PBEsol run on NaH3ZnO3 (P42bc), (110) surface, 7.6 Å film finished: surface energy = 0.7 J/m2
PET-OMat-S+D3(BJ) (machine-learned potential) run on SrPtH4 (Immm), (001) surface, 7.0 Å film finished: surface energy = 0.4 J/m2